ligand redistribution RuOF₄(g) + SiH₂Cl₂(g) → RuH(O)F₃(g) + SiHCl₂F(g) | ωB97M-V//ωB97X-D3(BJ) (remark: not checked against measurements) | singlet TS enthalpy relative to isolated reactants (T = 298 K) 48.7 kJ mol⁻¹
O vacancy with added H and F near the interface of orthorhombic Hf0.5Zr0.5O2(100) on amorphous SiO2, 0.7 Å into the orthorhombic Hf0.5Zr0.5O2 from interface 1 | HSE06 (remark: one site in one model; a metastable level; its depth differs with its charge; this method missed its lab check) | ε(+1/0) above the valence band of orthorhombic-phase Hf₀.₅Zr₀.₅O₂ 3.16 eV | ε(0/-1) above the valence band of orthorhombic-phase Hf₀.₅Zr₀.₅O₂ 5.25 eV
N on O's site with added F near the interface of amorphous SiO2 on amorphous InGaZnO4, 3.0 Å into the amorphous InGaZnO4 from interface 1 | HISS (remark: one site in one model; not checked against measurements) | binding energy of F relative to a free F atom (positive if bound), Fermi level at the CBM of amorphous InGaZnO₄ 3.55 eV
reaction CH₃OH* → CH₃* + OH* on Rh(211) precovered with 1.7 (EtCp) per nm², 1.78 nm² cell | rev-vdW-DF2 (remark: this method missed its lab check on clean surfaces' barriers; a lower path, on which other bonds change too, may exist; the clean surface's cell may differ in width) | E_TS(covered) − E_TS(clean), both relative to the gas phase 0.22 eV
an antiparallel bilayer of CdI2-type CaCl2 sliding from AbC AcB to AbC BaC stacking, sites lettered from the bottom, anions in capitals | LDA (remark: not checked against measurements) | 2D elastic stiffness c11 (single layer) 26.7 N/m | 2D elastic stiffness c12 (single layer) 4.8 N/m
NbN in Fm-3m, in shear on (001) along [100], other stresses relaxed | r2SCAN (remark: this method missed its lab check; in r2SCAN the structure is unstable, or nearly so, even before it's strained; earlier instabilities weren't tested) | theoretical shear strength at the first true-stress peak 6.96 GPa | theoretical strength as a fraction of the shear modulus (τ_th/μ) 0.107
clean Si(111) 2×2, adatom/rest-atom reconstructed, surface Si atom (bonded to 3 Si, and to In of the adsorbate; 1.1 Å below the adsorbate-free surface's top heavy atom) beside reacted InMe3 (split into CH3In (on Si) and 2 × CH3 (on Si)), coverage 0.65 per nm² | r2SCAN on r2SCAN+rVV10 geometries (remark: the real surface's full reconstruction is left out; other products may be lower) | ground-state q_Bader(Si) -0.05 e | net Bader charge of the core-ionized silicon atom, core-hole charge included -1.31 e
aqueous conversion of [Co(C2H3N3)2(H2O)4]³⁺ (octahedral, singlet, ligand bound by 2 ring N, protonated at ring N ×2) to [Co(C2H3N3)(C2H4N3)(OH)(H2O)3]³⁺ (octahedral, quintet, ligand bound by 2 ring N, protonated at ring N ×3), balanced by liquid water; ligand, in any protonation state: 1,2,4-triazole | r2SCAN-D4/SMD//B3LYP-D4 with no outer waters (remark: not checked against measurements) | ΔG⦵ at 25 °C 62.9 kJ mol⁻¹
step MoI₄* + SiH₃* → MoI₃* + SiH₃I* on the Mo/Si-terminated (110) facet of tetragonal MoSi₂ | harmonic transition-state theory on rev-vdW-DF2 (remark: this method missed its lab check on barriers) | log10 k_fwd (s⁻¹ per site, unit coverages) at 200 °C 7.2 | log10 k_fwd (s⁻¹ per site, unit coverages) at 300 °C 8.2 | log10 k_fwd (s⁻¹ per site, unit coverages) at 400 °C 8.8 | 300 °C reverse rate constant per site at unit coverages, log10(k/s⁻¹) 10.6
α-GaN, Mn_Ga-Ca_Ga, charge -1, spin 2, about Cs symmetry, nucleus: Ga with 4 N at 1.91 to 1.97 Å, 3.22 Å from the atom with the most spin, mean of 2 alike | r2SCAN on HSE06 geometries | Voronoi spin population of the atom 0.016 electrons
hydroxylated hexagonal La₂O₃(0001) (10.0 OH/nm²), N atom (in C8H20N2OTa; bonded to C and Ta; accepting an H bond from O) of the adsorbed product of the step O-Ta(NtBu)(NEt2)2* + H2O → O-Ta(NtBu)(NEt2)(OH)* + HNEt2 (earlier: Ta(NtBu)(NEt2)3 binds at O-H and loses NEt2 as HNEt2), coverage 0.83 per nm² | HSE06 ΔSCF on r2SCAN+rVV10 geometries (remark: not checked against measurements; one of several forms of this termination; the surface is metastable, as it has a lower form; the product may have lower forms; a little less sure, as it converged slowly) | core-level N 1s binding-energy shift (relative to N bonded to C and Ta in gaseous Ta(NtBu)(NEt2)3) -1.69 eV
amorphous SiO2 with 4.1 F per nm², C atom (bonded to H, C and N; one of 2 alike) of intact adsorbed 1,3-dimethylimidazol-2-ylidene, coverage 0.69 per nm² | r2SCAN+rVV10 (remark: one small patch, and a learned potential made the glass; the surface is metastable, as it has a lower form) | interatomic distance between bonded C and H atoms 1.08 Å | C-C bond distance 1.35 Å | interatomic distance between bonded C and N atoms 1.37 Å | height relative to the topmost heavy atom of the surface before adsorption 0.0 Å